## substrate-free ZrO2 film with a thickness of 6 cation layers, cut parallel to the (001) plane of the polar Pca21 crystal, polar axis along c, 1×2 supercell, positive face with 2 added OH⁻ and negative face with 2 added H⁺, 1 substitutional La on Zr and 1 substitutional F on O per 53 Å² cell, dopants in the outermost cation plane on the negative side
r2SCAN+rVV10 results
remark: not checked against measurements
closest La···F contact distance: 2.87 Å
avg. bond-vector change (far from dopants): 0.01 Å